Simulation summary

We ran WC on a sheet of WTe2 (two layers, turned 180°, Te over a hollow) and found that its CBM depth below vacuum is 3.67 eV.

When a sheet of Bi1 Sb1 Sn1 Te4 (double layer, interlayer rotation 180°, Te at the Sb top site) is calculated with HSE06@PBE, the CBM depth below vacuum is 4.15 eV.

We ran PBE+D3(BJ) on a sheet of SnS2 (two layers, turned 180°, S over S) and found that its CBM depth below vacuum is 5.29 eV.

When a sheet of Se1 Te1 W1 (double layer, interlayer rotation 180°, Te at the W top site) is calculated with HSE06@PBE (remark: doubtful), the CBM depth below vacuum is 4.15 eV.

When a sheet of Cd1 F2 (bilayer, parallel stacking, F over Cd) is calculated with PBE+D3(BJ), the CBM depth below vacuum is 5.18 eV.

When a sheet of CdCl2 (two layers, parallel, Cl over Cl) is calculated with DFT-r2SCAN, the CBM depth below vacuum is 3.84 eV.

When a sheet of MoTe2 (two layers, parallel, Te over Te) is calculated with optB86b-vdW, the CBM depth below vacuum is 3.96 eV.

We ran DFT (LDA) on a sheet of Se2 W1 and found that its CBM depth below vacuum is 3.67 eV.

We ran PBE+D3 on a sheet of Ga1 In1 S2 (remark: doubtful) and found that its CBM depth below vacuum is 4.52 eV.

We ran r²SCAN+D3(BJ) on a sheet of As1 Sb1 Se2 Te1 (remark: doubtful) and found that its CBM depth below vacuum is 4.63 eV.

We ran HSE06@PBE on a sheet of Mo1 Se2 (180°-twisted bilayer with Se in the hollow position) and found that its CBM depth below vacuum is 3.55 eV.

We ran PBE+D3(BJ) on a sheet of Bi1 Sb1 Se2 Te1 and found that its CBM depth below vacuum is 4.66 eV.

When a sheet of In1 Se1 is calculated with PBEsol+D3(BJ), the CBM depth below vacuum is 4.24 eV.

We ran vdW-DF-cx on a sheet of Ga1 S1 and found that its CBM depth below vacuum is 3.84 eV.

When a sheet of Hg1 Pb1 Te2 (bilayer, parallel stacking, Te over Hg) is calculated with DFT-HSE06 (remark: doubtful), the CBM depth below vacuum is 4.50 eV.

We ran r²SCAN+rVV10 on a sheet of Ga1 S1 Sb1 Se2 (remark: doubtful) and found that its CBM depth below vacuum is 4.79 eV.

We ran revPBE+D3(BJ) on a sheet of Bi2 Se1 Te2 and found that its CBM depth below vacuum is 4.31 eV.

We ran DFT-HSE06 on a sheet of S2 W1 (double layer, interlayer rotation 180°, S at the W top site) and found that its CBM depth below vacuum is 3.96 eV.

When a sheet of Se1 Te2 Y2 (two monolayers stacked with a 180° twist, tellurium above tellurium) is calculated with r²SCAN+D3(BJ)-ATM, the CBM depth below vacuum is 4.92 eV.

We ran DFT (LDA) on a sheet of S2 Zr1 (bilayer, 180° twist, S above subsurface S) (remark: doubtful) and found that its CBM depth below vacuum is 5.61 eV.

We ran r²SCAN+D3(BJ) on a sheet of WSTe (two layers, turned 180°, S over a hollow) (remark: doubtful) and found that its CBM depth below vacuum is 3.08 eV.

We ran PBE+D3(BJ) on a sheet of Pt1 S1 Se1 (double layer, interlayer rotation 180°, S at the Pt top site) (remark: doubtful) and found that its CBM depth below vacuum is 4.15 eV.

When a sheet of SnSe2 (two layers, parallel, Se over Sn) is calculated with rev-vdW-DF2, the CBM depth below vacuum is 5.72 eV.

When a sheet of Br1 P1 Zn2 is calculated with DFT-r2SCAN (remark: doubtful), the CBM depth below vacuum is 3.70 eV.

We ran PBE+D3(BJ) on a sheet of In1 S1 (two monolayers stacked with a 180° twist, sulfur above sulfur) and found that its CBM depth below vacuum is 4.64 eV.

We ran r²SCAN+rVV10 on a sheet of Ga1 In1 Se2 (two monolayers stacked with a 180° twist, selenium above selenium) (remark: doubtful) and found that its CBM depth below vacuum is 4.54 eV.

When a sheet of Cd1 I2 is calculated with DFT-PBE, the CBM depth below vacuum is 3.83 eV.

When a sheet of InTe (two layers, turned 180°, Te over Te) is calculated with PBEsol+D3, the CBM depth below vacuum is 3.90 eV.

We ran DFT-r2SCAN on a sheet of Pb1 Se1 (bilayer, 0° twist, Pb at the hollow site) (remark: doubtful) and found that its CBM depth below vacuum is 5.93 eV.

We ran PBE+D3(BJ) on a sheet of BiSbTe3 (two layers, turned 180°, Te over Bi) (remark: doubtful) and found that its CBM depth below vacuum is 4.37 eV.

When a sheet of Bi1 Sb1 Se3 is calculated with PBEsol+D3 (remark: doubtful), the CBM depth below vacuum is 5.03 eV.

We ran PBE+D3(BJ) on a sheet of As1 Cd2 I1 (bilayer, 0° twist, I at the hollow site) (remark: doubtful) and found that its CBM depth below vacuum is 4.11 eV.